## AlInZn3O6 (R3m), ε_[0001] = +1%, uniaxial
PET-MAD-S 1.6 (machine-learned potential) results
E_strained − E_unstrained: 0.752 meV/atom
uniaxial normal stress (compression negative): 2.101 GPa

## ordered Mo0.75W0.25Te2 (Imm2), +1% equibiaxial strain in (010)
r2SCAN+rVV10 results
remark: doubtful
electron effective mass m*: 0.76 m_e